According to PET-OMat-S (machine-learned potential), Mg₂PbPt (space group P6₃/mmc) has a single-crystal elastic constant C11 of 89.71 GPa, a single-crystal elastic constant C12 of 102.6 GPa, a single-crystal elastic constant C13 of 9.27 GPa, a single-crystal elastic constant C33 of 183.1 GPa and a single-crystal elastic constant C44 of 19.81 GPa.
According to PBEsol, Ta (space group Fm3̄m) (remark: doubtful: the cell is unstable against strain in DFT) has a single-crystal elastic constant C11 of 107.3 GPa, a single-crystal elastic constant C12 of 251.7 GPa and a single-crystal elastic constant C44 of 50.58 GPa.
According to PBE+D3(BJ), GeMgO₂ (space group P4mm) (remark: doubtful: the cell is unstable against strain in DFT) has a single-crystal elastic constant C11 of 68.18 GPa, a single-crystal elastic constant C12 of 86.95 GPa, a single-crystal elastic constant C13 of 9.22 GPa, a single-crystal elastic constant C33 of 21.19 GPa and a single-crystal elastic constant C44 of -10.72 GPa.
According to LDA, HgPd₂Sc (space group Fm3̄m) (remark: doubtful: the cell is unstable against strain in DFT) has a single-crystal elastic constant C11 of 138.8 GPa, a single-crystal elastic constant C12 of 162.9 GPa and a single-crystal elastic constant C44 of 67.29 GPa.
At the SevenNet-l3i5 (machine-learned potential) level, AgTi (space group Pm3̄m) shows a single-crystal elastic constant C11 of 99.39 GPa, a single-crystal elastic constant C12 of 115.3 GPa and a single-crystal elastic constant C44 of 53.82 GPa.
According to PET-MAD-S 1.6+D3(BJ) (machine-learned potential), CuK₅S₃ (space group P6̄2m) has a single-crystal elastic constant C11 of 35.32 GPa, a single-crystal elastic constant C12 of 27.89 GPa, a single-crystal elastic constant C13 of -0.60 GPa, a single-crystal elastic constant C33 of 30.26 GPa and a single-crystal elastic constant C44 of -1.62 GPa.
According to PBEsol, HgSO4 (space group F-43m) (remark: doubtful: the cell is unstable against strain in DFT) has a single-crystal elastic constant C11 of 53.31 GPa, a single-crystal elastic constant C12 of 57.60 GPa and a single-crystal elastic constant C44 of -11.73 GPa.
According to PBEsol, Ti (space group Im3̄m) (remark: doubtful: the cell is unstable against strain in DFT) has a single-crystal elastic constant C11 of 102.2 GPa, a single-crystal elastic constant C12 of 121.9 GPa and a single-crystal elastic constant C44 of 39.60 GPa.